We ran r2SCAN+rVV10 on a single W adatom on W(110) with a 3:1 W:Bi mixed surface layer (remark: this method missed its lab check on metal adatoms; the adatom is metastable, as it's lower once it enters or rearranges the surface; the added element's arrangement is assumed) and found that its E_ads (vs. isolated atom, negative = bound) is -5.583 eV.
We ran RPBE on a single S adatom on Mo(110) (remark: not checked against measurements) and found that its E_ads (vs. isolated atom, negative = bound) is -5.739 eV.
When a single W adatom on Ru(0001) with Al in a quarter of its top layer is calculated with DFT (PBEsol) (remark: the same calculation in r2SCAN+rVV10 missed its lab check on metal adatoms; the added element's arrangement is assumed), the E_ads (vs. isolated atom, negative = bound) is -7.673 eV.
When Mn/Cu(111) (single adatom) is calculated with RPBE (remark: the same calculation in r2SCAN+rVV10 missed its lab check on metal adatoms), the E_ads (vs. isolated atom, negative = bound) is -2.042 eV.
When one Cu adatom on the Ta(110) surface biaxially compressed by 1.5% is calculated with r2SCAN+rVV10 (remark: this method missed its lab check on metal adatoms), the E_ads (vs. isolated atom, negative = bound) is -4.125 eV.